Simulation summary

formula	space group	case	functional	result
cotunnite-type SrH2	Pnma	La substituting for Sr, 1 in 8	PBEsol	lattice constant a 6.187 Å; lattice constant b 3.830 Å; lattice constant c 7.185 Å; mean distance from the doped site to its 9 nearest neighbours 2.461 Å; change in volume per atom -0.717 %
Al2NiCo	P4/mmm	Ru-on-Co substitution, 1 in 8	PBEsol	lattice constant a 2.850 Å; lattice constant c 5.729 Å; mean distance from the doped site to its 8 nearest neighbours 2.496 Å; change in volume per atom 1.137 %
Au5Sn	R32	Cu substituting for Au (next to 9 Au and 3 Sn), 20% Cu	r²SCAN	lattice constant a 5.033 Å; lattice constant c 14.33 Å; mean distance from the doped site to its 12 nearest neighbours 2.907 Å; change in volume per atom -5.144 %
MoWSTe3	P3m1	-	rVV10	lattice constant a 3.493 Å; lattice constant c 13.82 Å